Q: What does PBEsol with the coupling to phonons give for Zr3Te2 (space group I4/mmm)?
A: The electronic specific heat coefficient γ is 8.07 mJ/(mol K²).

Task: estimate the PBEsol with the coupling to phonons result for SrBeSi (space group P-6m2, #187).
Answer: electronic specific heat coefficient γ 3.94 mJ/(mol K²)

Q: What does PBEsol with the coupling to phonons give for HfCuSiAs (space group P4/nmm, #129)?
A: The electronic specific heat coefficient γ is 1.79 mJ/(mol K²).

Q: What does PBEsol with the coupling to phonons give for B19 MoIr?
A: The electronic specific heat coefficient γ is 4.62 mJ/(mol K²).

Q: What does PBEsol with the coupling to phonons give for LaZnGeO (space group P4/nmm, #129)?
A: The electronic specific heat coefficient γ is 4.82 mJ/(mol K²).

Q: What does PBEsol with the coupling to phonons give for Cu3AlS4 (space group P-43m)?
A: The electronic specific heat coefficient γ is 17.82 mJ/(mol K²).

Task: estimate the PBEsol with the coupling to phonons result for 1T-RhTe2.
Answer: electronic specific heat coefficient γ 6.44 mJ/(mol K²)

Q: What does PBEsol with the coupling to phonons give for Mg2PdSi2 (space group I41/amd)?
A: The electronic specific heat coefficient γ is 4.12 mJ/(mol K²).